First-principles data

1. BeFeNiSi, slab cut parallel to the (110) plane, about 8 Å thick, with Mg for the outermost Be: DFT (PBEsol) D(E) averaged from about 0.2 eV below to about 0.2 eV above EF 0.609 states/eV per atom, spin polarisation in the vicinity of the Fermi level -35.88 %
2. TaAl12 (Im-3), (001) surface, 11.5 Å film: r2SCAN meta-GGA D(E) averaged from about 0.2 eV below to about 0.2 eV above EF 0.381 states/eV per atom
3. cubic LuH2, (110) surface, 5.3 Å film: r2SCAN meta-GGA D(E) averaged from about 0.2 eV below to about 0.2 eV above EF 0.291 states/eV per atom
4. LaY (P-6m2), (11-20) surface, 8.9 Å film: vdW-DF-C09 D(E) averaged from about 0.2 eV below to about 0.2 eV above EF 1.693 states/eV per atom
5. CdCuSe2 (R3m), (11-20) surface, 6.0 Å film: DFT (PBEsol) D(E) averaged from about 0.2 eV below to about 0.2 eV above EF 0.925 states/eV per atom
6. TiNbN2 (P-6m2), (11-20) surface, 8.7 Å film: DFT (PBEsol) D(E) averaged from about 0.2 eV below to about 0.2 eV above EF 0.661 states/eV per atom
7. HfZrC2 (P4/mmm), (110) surface, 9.3 Å film: DFT (PBE) D(E) averaged from about 0.2 eV below to about 0.2 eV above EF 0.139 states/eV per atom
8. RuPd2NiGe2 (P4/nmm), (100) surface, 3.6 Å film: DFT-LDA D(E) averaged from about 0.2 eV below to about 0.2 eV above EF 0.981 states/eV per atom
9. TiZrC2 (P4/mmm), (110) surface, 20.5 Å film: PW91 D(E) averaged from about 0.2 eV below to about 0.2 eV above EF 0.142 states/eV per atom
10. PtNiGeSi (P4mm): DFT (PBE) D(E) averaged from about 0.2 eV below to about 0.2 eV above EF 0.282 states/eV per atom, ⟨vF⟩ 5.910 10⁵ m/s
11. La3Sc (Imm2), (100) surface, 5.4 Å film: r2SCAN meta-GGA D(E) averaged from about 0.2 eV below to about 0.2 eV above EF 1.591 states/eV per atom
12. NbC, (0001) film, about 9 Å thick, with In for the outermost Nb: DFT (PBEsol) D(E) averaged from about 0.2 eV below to about 0.2 eV above EF 0.184 states/eV per atom
13. TaC, (110) film, about 8 Å thick, with Ti for the outermost Ta: DFT (PBE) (remark: doubtful) D(E) averaged from about 0.2 eV below to about 0.2 eV above EF 0.363 states/eV per atom
14. Fe5PtNi4 (P4/mmm), (110) surface, 5.4 Å film: DFT (PBEsol) D(E) averaged from about 0.2 eV below to about 0.2 eV above EF 0.968 states/eV per atom, largest single-site spin moment (m_max) 2.983 μ_B
15. tetragonal MoO2, (001) surface, 4.8 Å film: DFT (PBEsol) (remark: doubtful: a missing or small moment may come from starting with too little spin, or none) D(E) averaged from about 0.2 eV below to about 0.2 eV above EF 0.341 states/eV per atom
16. NbSe2 (P63/mmc), free-standing 2D crystal, 2 layers: optB88-vdW D(E) averaged from about 0.2 eV below to about 0.2 eV above EF 0.929 states/eV per atom